In experiments on Rh (Fm-3m), the shear modulus is 150 GPa (298 K) and the Young's modulus is 378 GPa (fcc, 293 K, dynamic).
Task: estimate the r2SCAN result for Rh.
Answer: shear modulus G 163 GPa and tensile modulus 411 GPa

Q: What does r²SCAN+rVV10 give for Sc₂Te₃ (P2₁/m, No. 11)?
A: The shear modulus G is 23 GPa and the tensile modulus is 57 GPa.

Task: estimate the r²SCAN+U result for NiFe₅O₉ (P-1, No. 2).
Answer: shear modulus G 87 GPa and tensile modulus 229 GPa

Q: What does PBEsol give for BaSr4Be2TiN6 (P4/nmm)?
A: The shear modulus G is 29 GPa and the tensile modulus is 78 GPa.

Q: What does r2SCAN give for NaSr₂Co₈Al₈ (P4/mmm, No. 123)?
A: The shear modulus G is 36 GPa and the tensile modulus is 84 GPa.

Q: What does r2SCAN give for Ca5Mg4Ge4 (I4/m)?
A: The shear modulus G is 33 GPa and the tensile modulus is 80 GPa.

Task: estimate the r²SCAN+rVV10 result for KBaCdPTe (Cmc2₁, No. 36).
Answer: shear modulus G 13 GPa and tensile modulus 32 GPa

Q: What does r²SCAN+rVV10 give for NaCaHO (Cm, No. 8)?
A: The shear modulus G is 44 GPa and the tensile modulus is 104 GPa.